First-principles data

Task: estimate the r2SCAN+rVV10 result for simple cubic bismuth in Pm-3m, cubic (no spin).
Answer: density 10.27 g/cm³, cohesive energy 2.49 eV/atom and states at Fermi level 0.533 per eV per atom
In experiments on Bi (R-3m), the cohesive energy is 2.15 eV per atom (0 K). In experiments on Bi (rhombohedral, R-3m), the density is 9.8 g/cm³ (298 K).

Task: estimate the r²SCAN result for thallium gold sulfide (TlAuS2) in P2/c, monoclinic (no spin).
Answer: density 7.20 g/cm³ and cohesive energy 3.07 eV/atom

Q: What does r²SCAN give for MgCrSi in P4/nmm?
A: The density is 3.48 g/cm³, the energy above competing phases is 57 meV/atom, the cohesive energy is 3.43 eV/atom and the states at Fermi level is 0.45 per eV per atom.

Task: estimate the r²SCAN result for Ru2CuSn in Pm.
Answer: density 10.88 g/cm³, energy above competing phases 85 meV/atom, cohesive energy 4.91 eV/atom and states at Fermi level 0.48 per eV per atom